Simulation summary

LDA predicts that AlB3As4 (R3m) (remark: doubtful: it includes the strain energy of another functional's geometry) has a heat of formation of 0.00 eV per atom.
PET-MAD-S 1.6 (machine-learned potential) gives lanthanum monogermanide (LaGe) (P6$_{3}$/mmc) (initialized in the wurtzite phase) a heat of formation of -0.47 eV per atom.
RPA@r²SCAN predicts that PbZn2O3 (Immm) (remark: doubtful: it includes the strain energy of another functional's geometry) has a heat of formation of -1.42 eV per atom.
PBEsol predicts that GaB$_{4}$Sb$_{3}$P$_{2}$ (R3m) has a heat of formation of 0.19 eV per atom.
r²SCAN predicts that ordered Sn$_{0.5}$Ge$_{0.5}$S (P4/mmm) has a heat of formation of -0.23 eV per atom.
LDA predicts that MnFe$_{2}$Si$_{3}$ (Cmmm) has a heat of formation of -0.41 eV per atom.
HSE06 gives La2ZrN2Se2 (I4/mmm) a heat of formation of -1.99 eV per atom.
When VPO5 (phase not stated) is measured, the formation enthalpy is -1658.5 kJ/mol, or -2.4556 eV/atom (298 K). RPA@r²SCAN predicts that VPO5 (P4/nmm) (started as P4/nmm) has a heat of formation of -2.30 eV per atom.